Calculated properties

Formula, Case, Functional, Remark, Result
hexagonal La₂O₃, "Hf–Hf complex (HfLa–HfLa), lowest-energy structure taken separately for each charge", DD-r²SCAN, depends on the cell's size; its two charges lie on unlike sites or axes; not checked against measurements, pressure coefficient of the transition level's height above the valence band (+2/0) 2 meV/GPa; pressure coefficient of the transition level's depth below the conduction band (+2/0) 1 meV/GPa
rhombohedral AlLaO₃, "vacancy–N complex (VLa–NO), lowest-energy structure taken separately for each charge", DFT-HSE06, "rough, as the host's stress is far from linear; its two charges lie on unlike sites or axes; not checked against measurements", pressure coefficient of the transition level's height above the valence band (+2/+1) -24 meV/GPa; pressure coefficient of the transition level's depth below the conduction band (+2/+1) 15 meV/GPa